Simulation summary

GeSiO4 (space group No. 4); revPBE+D3 (remark: doubtful: it includes the strain energy of another functional's geometry); ΔHf: -2.03 eV atom⁻¹
WMoSi4 (space group P2); WC (remark: doubtful: it includes the strain energy of another functional's geometry); ΔHf: -0.45 eV atom⁻¹
SiZr2TiO8 (space group Pmm2); AM05 (remark: doubtful: it includes the strain energy of another functional's geometry); ΔHf: -2.85 eV atom⁻¹
CdZn3S3Se (space group Cm); PET-MAD-S 1.6 (machine-learned potential); ΔHf: -0.93 eV atom⁻¹